Q: What does r2SCAN give for La5Ga (C2/m)?
A: The mass per unit volume is 6.13 g/cc, the ΔE vs. competing phases is 58 meV per atom, the energy of cohesion is 3.94 eV atom⁻¹ and the Fermi-level density of states is 1.07 per eV per atom.

Q: What does r2SCAN give for Ba3FeNb2O9 (P-3m1)?
A: The enthalpy of formation is -2.98 eV atom⁻¹.

Q: What does r2SCAN+rVV10 give for SnGaInTe (Cc)?
A: The shear modulus of elasticity is 21 GPa and the Young's modulus E is 54 GPa.

Task: estimate the r2SCAN result for Ir₃NiNp₂ (R3̄m).
Answer: RMS Fermi velocity vF,rms 2.87 10⁵ m/s, plasma frequency along the a axis 3.60 eV, ωp (E ∥ b) 3.60 eV and c-axis plasma frequency 3.66 eV

Q: What does r2SCAN give for the Pt₈Ni(110) surface (I4/mmm)?
A: The E_vac − EF is 5.62 eV.

Task: estimate the r2SCAN result for the NiV(111) surface (I4₁/amd).
Answer: E_vac − EF 4.16 eV

Task: estimate the r2SCAN+rVV10 result for a neutral Ag monovacancy (V_Ag) in AgSbTe (C2/m) (under silver-rich conditions).
Answer: E_form 0.27 eV

Task: estimate the r2SCAN+rVV10 result for TiCs₂S₃ (Cmcm).
Answer: shear modulus of elasticity 14 GPa and Young's modulus E 36 GPa